Computed values

Compound, System, Method, Remark, Result
vacant O site near the boundary between non-crystalline ZrO2 and non-crystalline Al2O3, "5.2 Å into the amorphous Al2O3 from interface 2, at a site bonded to 3 Al, Fermi level at the VBM of amorphous ZrO2, against O2 molecules", HISS, one site in one model; not checked against measurements, formation energy (q = +1) 2.37 eV; formation energy (q = 0) 6.60 eV
H3O⁺-mediated Ge–Si bond hydrolysis in Ge(SiH3)(OH)2–SiH3 (SiGe cluster model) in aqueous solution, "3 further explicit waters, etchant at 1 mol/L, direct path with no adduct", LC-ωPBE-D3(BJ)/SMD//B3LYP-D4, "this method missed its lab check; probably too high, as the hydronium must stay beside the bond", "complexation free energy at 25 °C (reactant complex minus separated reactants) 22.4 kJ mol⁻¹; Gibbs energy of activation Δ‡G with respect to the separate reactants (Ge-O forms as Ge-Si breaks, transfer of 3 H, T = 25 °C) 205.5 kJ mol⁻¹; free energy of the product complex with respect to the isolated reactants at 25 °C 7.9 kJ mol⁻¹"
clean TiN(100) surface, "O atom (bonded to Ti of the surface) of reacted N2O (split into N2 (on Ti) and O (on Ti)), coverage 0.86 per nm²", r2SCAN ΔSCF on r2SCAN+rVV10 geometries, "its lab check passed, but had no case like this; other products may be lower", "O 1s core-level binding energy (CLBE, Fermi-level reference, aligned to one measured peak) 528.95 eV"
the gas-phase reaction AlMe2Cl + NH3 → AlMeCl(NH2) + CH4, -, transition-state theory on r2SCAN-D4//PBE0-D3(BJ), not checked against measurements; the barrier from the reactants' complex may be much higher, "log10(k′/s⁻¹), with k′ the pseudo-first-order rate constant at 100 Pa co-reactant and 200 °C 2.4; log10(k′/s⁻¹), with k′ the pseudo-first-order rate constant at 100 Pa co-reactant and 300 °C 2.4; log10(k′/s⁻¹), with k′ the pseudo-first-order rate constant at 100 Pa co-reactant and 400 °C 2.5"
rock-salt MgO with 4 Be for Mg in 16 formula units, "one quasi-random cell, (001) film at -2% biaxial strain, space group P1, pseudocubic axes a ≤ b, single domain at 0 K and fixed strain", DFT-LDA, "not checked against measurements; r2SCAN+rVV10 misses the rise in permittivity seen in real (Be,Mg)O films", out-of-plane dielectric constant between fields of ±1 MV/cm 11.8; out-of-plane ΔP at 1 MV/cm 0.95 μC cm⁻²; out-of-plane W_st at 1 MV/cm 0.48 J/cm³
an isolated pair of neutral Ne and Cr atoms, "lowest electronic state found, relative to the separate atoms", scalar-relativistic PBE0, not checked against measurements, interaction energy at a separation of 0.9 Å 70.97 eV; interaction energy at a separation of 1 Å 47.43 eV; interaction energy at a separation of 1.1 Å 30.37 eV; interaction energy at a separation of 1.2 Å 19.25 eV; interaction energy at a separation of 1.3 Å 12.22 eV; interaction energy at a separation of 1.4 Å 7.890 eV
low-density a-InGaZnO4 (ρ = 5.53 g/cm³), "O atom (bonded to 2 In, 1 Ga and 1 Zn at 1.89 to 2.26 Å), defect-free, quenched sample 8", r2SCAN with semicore states, "such values missed their lab check; a learned potential made the glass; the sign means little, as η is near 1", oxygen-17 quadrupolar coupling C_Q 2.78 MHz
a-Si3N4 slab terminated by NH2 (4.3 nm⁻²) and NH (4.3 nm⁻²), "reaction [C2H3O2]* + HfCp(NMe2)3 → NMe2* + [C2H3O2]Hf(C5H5)(NMe2)2 (HfCp(NMe2)3 = (cyclopentadienyl)tris(dimethylamido)hafnium) at a full inhibitor layer of acetic acid (bound by AcOH + NH2* → C2H3O2* + NH3; 4.3 per nm²), 1.16 nm² cell, gas at 10 Pa", transition-state theory on r2SCAN+rVV10, not checked against measurements; a higher saddle may lie on the way; its edge-sharing tetrahedra may be unusually reactive; one patch of a glass that a learned potential made; the slab has a lower form; with estimated vibrations, "log10 of the net rate per site in s⁻¹ at 150 °C, ignoring competing reactions -34.0; log10 of the net rate per site in s⁻¹ at 250 °C, ignoring competing reactions -28.3; log10 of the net rate per site in s⁻¹ at 350 °C, ignoring competing reactions -24.4"
pseudomorphic Mg/Ta(100), -, GGA-PBEsol, the same calculation in r2SCAN+rVV10 missed its lab check on wetting, "ΔE_f (ML 1) per atom vs. unstrained bulk metal, negative for wetting -0.78 eV; energy change per atom on transferring metal from its unstrained bulk to monolayer 2 0.01 eV; energy change per atom on transferring metal from its unstrained bulk to monolayer 3 0.01 eV; surface energy change Δγ at 1 ML, with the film metal referenced to its bulk -1.16 J/m²; cohesive energy per atom of the first monolayer on the substrate, including film–substrate bonding, vs. free atoms (positive = bound) 2.50 eV; first-monolayer subsurface energy relative to the surface overlayer, per atom (negative if burial is favoured) 2.67 eV"
gas-phase reaction Ta(OtBu)5 + H2S → Ta(OtBu)4(SH) + tBuOH, -, transition-state theory on ωB97M-V//PBE0-D3(BJ), not checked against measurements; the saddle lies below the separated products; the barrier from the reactants' complex may be much higher, "log10(k′/s⁻¹), with k′ the pseudo-first-order rate constant at 100 Pa co-reactant and 200 °C 0.3; log10(k′/s⁻¹), with k′ the pseudo-first-order rate constant at 100 Pa co-reactant and 300 °C 0.5; log10(k′/s⁻¹), with k′ the pseudo-first-order rate constant at 100 Pa co-reactant and 400 °C 0.7"
missing oxygen atom in amorphous In-Ga oxide with an In-to-Ga atomic ratio of 1:1, 180-atom sample no. 3, HSE06 (relaxed in HSE06) + transition-state theory with r2SCAN prefactors, a learned potential made the glass; not checked against measurements; corrected for the glass's own relaxation, "effective activation energy of defect diffusion, charge state +2, 100 to 400 °C 1.69 eV; Arrhenius pre-exponential of the diffusivity as log10(D_0 in cm²/s), q = +2, T = 100–400 °C -1.7"
one lead atom on free-standing monolayer 1H-WS2 with a vacancy of one tungsten and three of its sulfur neighbours (cut from the upper face), -, RPBE on r2SCAN+rVV10 geometries, the same calculation in r2SCAN+rVV10 missed its lab check, "E_ads at the most favorable site, referenced to the isolated atom, positive for binding 2.44 eV; transition-state energy for penetration relative to the free atom -0.55 eV; energy at the most stable site relative to an adatom on the pristine sheet -2.01 eV; energy difference between the penetration transition state and an adatom on the pristine sheet, positive if the transition state is higher -0.12 eV"